Computed values

When a Zn atom (bonded to 4 O; 3.55 Å from the defect) at interstitial H (charge -1; as a hydroxyl; nearest metals In at 2.5 Å, In at 2.7 Å, In at 2.8 Å, In at 2.8 Å and In at 3.1 Å) in amorphous indium zinc oxide with an atomic In:Zn ratio of 1:1 is calculated with r²SCAN (remark: such values missed their lab check; a learned potential made the glass; it may ionize in a larger cell; metals trap two of the electrons, and in HSE06 such forms are almost never as stable as charge +1), the ⁶⁷Zn quadrupole coupling C_Q (eQV_zz/h) is -15.9 MHz and the quadrupolar asymmetry is 0.72.

We ran LC-ωPBE-D3(BJ)/SMD//B3LYP-D4 on the aqueous oxidation of the Si-H bond of SiH2(NH2)-H (a cluster model of hydrogen-rich nitride or polysilazane) by peracetic acid (3 further explicit waters, etchant at 1 mol/L, multistep oxidation) (remark: this method missed its lab check) and found that its complexation free energy at 25 °C (reactant complex minus separated reactants) is 19.5 kJ/mol, its Gibbs free energy of the intermediate (adduct) relative to the separated reactants at 25 °C is -22.5 kJ/mol, its G_rel of TS2 (H–O formation, Si–H and O–O scission, 25 °C, zero at isolated reactants) is 60.4 kJ/mol and its ΔG_PC relative to isolated reactants (T = 25 °C) is -461.9 kJ/mol.